First-principles data

When Pd2Ni3 in R-3m is calculated with r2SCAN+rVV10, the net magnetic moment μ is 0.58 μ_B/atom.

When Cu4MnTe4 in I-42m is calculated with r²SCAN, the net magnetic moment μ is 0.40 μ_B/atom.

When a (001)-oriented perovskite ScVO3 surface (slab thickness = 10.0 Å) is calculated with GAM, the net magnetic moment μ is 0.40 μ_B/atom.

When a (100)-oriented Li2RuSnO6 surface in Pnn2 (slab thickness = 9.8 Å) is calculated with vdW-DF (remark: doubtful: the smearing may have much effect on the result), the net magnetic moment μ is 0.17 μ_B/atom.

When a (11-20)-oriented Co5Pd3 surface in R3m (slab thickness = 5.2 Å) is calculated with r²SCAN, the net magnetic moment μ is 1.35 μ_B/atom.

We ran PBEsol+SOC on CeTiGe in P4/nmm and found that its net magnetic moment μ is 0.07 μ_B/atom.

When a (111)-oriented L12 CoPt3 surface (slab thickness = 11.1 Å) is calculated with SCAN+rVV10, the net magnetic moment μ is 0.70 μ_B/atom.

We ran r²SCAN on the (10-10) surface of CrGe in P6/mmm (5.7 Å film) (remark: doubtful) and found that its net magnetic moment μ is 0.39 μ_B/atom.

We ran PBEsol on a (10-11)-oriented Mn3Ga4 surface in R-3m (slab thickness = 10.6 Å) and found that its net magnetic moment μ is 1.09 μ_B/atom.

When a (11-20)-oriented Nb2V2CN3 surface in P3m1 (slab thickness = 7.2 Å) is calculated with r²SCAN (remark: doubtful), the net magnetic moment μ is 0.28 μ_B/atom.

When DyHg in Pm-3m is calculated with r²SCAN, the net magnetic moment μ is 2.36 μ_B/atom.

We ran r²SCAN on a (10-10)-oriented LaVN2 surface in P3121 (slab thickness = 16.0 Å) and found that its net magnetic moment μ is 0.24 μ_B/atom.

When a (10-11)-oriented Ti2Pd2Sn surface in R-3m (slab thickness = 3.7 Å) is calculated with PBEsol, the net magnetic moment μ is 0.14 μ_B/atom.

We ran PBEsol on a (100)-oriented MgMnPd6 surface in I4mm (slab thickness = 5.8 Å) and found that its net magnetic moment μ is 0.59 μ_B/atom.

We ran HSE06 on a (100)-oriented GdNi4As2 surface in P42/mnm (slab thickness = 10.8 Å) and found that its net magnetic moment μ is 1.43 μ_B/atom.

When Ca2MnO4 in Pbam is calculated with TASK, the net magnetic moment μ is 0.43 μ_B/atom.

We ran r²SCAN on a (100)-oriented Ti2Ag3 surface in P4/nmm (slab thickness = 6.7 Å) and found that its net magnetic moment μ is 0.53 μ_B/atom.

We ran HSEsol on a (100)-oriented InMnF3 surface in Ama2 (slab thickness = 4.1 Å) (remark: not the ground state) and found that its net magnetic moment μ is 1.00 μ_B/atom.

We ran PBEsol on a (110)-oriented Cs2CrF6 surface in Fm-3m (slab thickness = 12.6 Å) and found that its net magnetic moment μ is 0.22 μ_B/atom.

When MnZnF4 in P21/c is calculated with r²SCAN (remark: not the ground state), the net magnetic moment μ is 0.83 μ_B/atom.

We ran HSEsol on a (010)-oriented La2ScTiO6 surface in P21/c (slab thickness = 5.7 Å) and found that its net magnetic moment μ is 0.10 μ_B/atom.

When a (10-10)-oriented slab of Sc6MnAs2 (about 12 Å thick, orientation given in the ordered crystal's axes, with titanium in place of the outermost scandium) is calculated with PBEsol, the net magnetic moment μ is 0.09 μ_B/atom.

When MnIr4 in I4/m is calculated with HSE06 (remark: not the ground state), the net magnetic moment μ is 0.76 μ_B/atom.

When a (11-20)-oriented CoPd4Ni3 surface in P3m1 (slab thickness = 3.9 Å) is calculated with HSE06, the net magnetic moment μ is 0.83 μ_B/atom.